DFT results

formula, space group, theory, result
Bi4Ni4Zr3, I-42m, r2SCAN, n(Zr 4d) per atom summed over filled states 3.1; barycentre of the filled part of the Zr 4d band referenced to the valence band edge Ev -2.17 eV; n(Ni 3d) per atom summed over filled states 8.9; barycentre of the filled part of the Ni 3d band referenced to the valence band edge Ev -1.86 eV; n(Bi 6s) per atom summed over filled states 1.7; barycentre of the filled part of the Bi 6s band referenced to the valence band edge Ev -11.21 eV
Y3NTe3, P21/c, r2SCAN+rVV10, n(Y 4d) per atom summed over filled states 1.7; barycentre of the filled part of the Y 4d band referenced to the valence band edge Ev -2.69 eV; n(N 2p) per atom summed over filled states 4.1; barycentre of the filled part of the N 2p band referenced to the valence band edge Ev -2.62 eV; n(Te 5s) per atom summed over filled states 1.7; barycentre of the filled part of the Te 5s band referenced to the valence band edge Ev -10.59 eV
C10H8N2O7P2Sn3, P-1, r2SCAN+rVV10, n(Sn 5p) per atom summed over filled states 1.2; barycentre of the filled part of the Sn 5p band referenced to the valence band edge Ev -3.54 eV; n(C 2p) per atom summed over filled states 2.6; barycentre of the filled part of the C 2p band referenced to the valence band edge Ev -5.59 eV; n(P 3p) per atom summed over filled states 1.2; barycentre of the filled part of the P 3p band referenced to the valence band edge Ev -6.52 eV
In2CrHf6, P-62m, r2SCAN, n(Hf 5d) per atom summed over filled states 3.0; occupied Hf 5d band center relative to the Fermi level -1.51 eV; n(Cr 3d) per atom summed over filled states 5.1; occupied Cr 3d band center relative to the Fermi level -1.94 eV; n(In 5s) per atom summed over filled states 1.1; occupied In 5s band center relative to the Fermi level -6.01 eV